At the DFT-r2SCAN level, ScHf$_2$Al$_9$ in P4/mmm shows a density of states at the Fermi energy of 0.33 per eV per atom.
According to r²SCAN+rVV10, FrCr$_5$Te$_8$ in C2/m has a density of states at the Fermi energy of 0.20 per eV per atom.
At the DFT-r2SCAN level, LaPdCuGa$_2$ in P4/nmm shows a density of states at the Fermi energy of 0.66 per eV per atom.
At the DFT-r2SCAN level, La$_6$MgAl$_5$ in Cmmm shows a density of states at the Fermi energy of 0.53 per eV per atom.
According to DFT-r2SCAN, NbMo$_4$ in C2/m has a density of states at the Fermi energy of 0.49 per eV per atom.
At the DFT-r2SCAN level, CeAgAl$_3$ in I4mm shows a density of states at the Fermi energy of 0.29 per eV per atom.
At the DFT-r2SCAN level, Pd$_4$Bi in Imma shows a density of states at the Fermi energy of 0.82 per eV per atom.
According to DFT-r2SCAN, Ho7Co4InGe12 in P4/m has a density of states at the Fermi energy of 0.42 per eV per atom.
At the DFT-r2SCAN level, HfZr$_2$Sb$_3$ in Cmcm shows a density of states at the Fermi energy of 0.63 per eV per atom.
At the r²SCAN+rVV10 level, VSe$_3$ in P2$_1$/m shows a density of states at the Fermi energy of 0.21 per eV per atom.
According to DFT-r2SCAN, Sc$_{12}$Co$_5$Bi in Immm has a density of states at the Fermi energy of 0.61 per eV per atom.
According to DFT-r2SCAN, V$_4$Mn$_3$Fe in Pmmm has a density of states at the Fermi energy of 0.58 per eV per atom.